Computed values

* antiperovskite AlCFe₃: DFT-PBE magnetic moment 0.52 μB per atom
* O₅Ta₂(110) surface (Cmmm, orthorhombic), 14.9 Å film: HSE06@PBE ionization energy 7.68 eV
* LiGaSSe (Pmn21), (100) surface, 7.8 Å film: DFT-PBE calculated band gap 2.27 eV
* half-Heusler PtSbSc: DFT-PBEsol electron effective mass 1.14 electron masses
* C₂MoTa (Imm2, orthorhombic): PET-OMAD-S (machine-learned potential) bulk modulus 302 GPa
* NbWTi2O8 (Immm), (001) surface, 3.4 Å film: DFT-PBEsol work function 4.84 eV
* SrCu2Ga (R-3m): DFT (r2SCAN) density of states within about 0.4 eV of the Fermi level 0.418 states/eV per atom
* AlAs₇Ga₆ (Cm, monoclinic), V_{Ga}⁰ (site 2 of 6), 42-atom cell: DFT-PBEsol mean outward shift of the defect site's first shell of neighbours -0.284 Å, largest shift of a host atom 0.320 Å
* h-BN-type MgO(10-10) surface, 18.1 Å film: DFT-PBE (remark: doubtful: it includes the strain energy of another functional's geometry) surface energy 1.05 J/m²; vs experiment: MgO (Fm-3m): mean surface energy = 1 J/m² (298 K, in vacuum or inert gas)
* ordered Hf₀.₅Ti₀.₅O₂(010) surface (Pc, monoclinic), 4.9 Å film: DFT-PBEsol surface energy 0.84 J/m²
* ordered In₀.₅Ga₀.₅Se₀.₅Te₀.₅, V_{In}⁰ in a sheet, 36-atom cell, from the pure elements: r2SCAN+rVV10 formation energy 2.55 eV
* BaS₂Te(100) surface (P-42₁m, tetragonal), 3.6 Å film: DFT-PBE ionization energy 4.18 eV
* ordered Zr₀.₅Ti₀.₅Si₂ (F222, orthorhombic), Ti_{Zr}⁰, 36-atom cell: DFT-PBE mean outward shift of the defect site's first shell of neighbours -0.059 Å, largest shift of a host atom 0.072 Å
* GeTiO4 (Pmmm): DFT (r2SCAN) bulk modulus 239 GPa
* Si₄TiW(110) surface (F222, orthorhombic), 8.1 Å film: DFT-PBE calculated band gap 0.00 eV
* Zr, (10-11) film, about 10 Å thick: DFT-PBE calculated band gap 0.00 eV
* Ga4TeSe2S (P3m1), Hg substituting for Ga (site 2 of 4), 1 in 16: r2SCAN+D3(BJ) (remark: doubtful: the moment doesn't fit the electron count, so bands are partly filled on this k-mesh) net spin moment of the cell 0.559 μB, largest spin moment on one atom 0.035 μB
* AlMgPt₂(001) surface (P2₁, monoclinic), 14.9 Å film: DFT (r2SCAN) work function 4.07 eV
* ordered CoGe₀.₂₅Si₀.₇₅ (R3, rhombohedral), Al_{Co} (next to 6 Co, 1 Ge and 6 Si), 1 in 16: DFT-PBEsol substitution energy 2.24 eV
* InTe (Fm-3m), neutral N interstitial, 32-atom cell: DFT-PBEsol largest shift of a host atom 0.856 Å
* GeSi₁₁ (Cm, monoclinic), Ge_{Si}⁰ (site 7 of 11), 36-atom cell: HSE06@PBE calculated widest gap near the Fermi level 1.160 eV, calculated gap between filled and empty levels 1.160 eV
* CGe₂Si₂Sn (P3m1, trigonal): DFT (LDA) (remark: doubtful) elastic constant C44 53.73 GPa, Poisson's ratio (Hill average) 0.262, Vickers hardness (empirical estimate) 8.344 GPa, longitudinal speed of sound in a polycrystal 5.935 km/s, transverse speed of sound in a polycrystal 3.369 km/s, elastic Debye temperature 418.8 K
* anti-La2O3-type Mg₃Sb₂, V_{Sb}⁰, 45-atom cell, Sb-rich: SCAN (remark: doubtful: it includes the strain energy of another functional's geometry) formation energy 2.57 eV
* CsI₃Pb (P4/mbm, tetragonal): DFT-PBE lattice constant a 8.834 Å, lattice constant c 6.508 Å, density 4.713 g/cm³, mean distance to the nearest neighbour 3.385 Å, mean distance from Pb to its 6 nearest neighbours 3.236 Å; vs experiment: a = 8.827, c = 6.299 Å (β, tetragonal perovskite, high-temperature phase)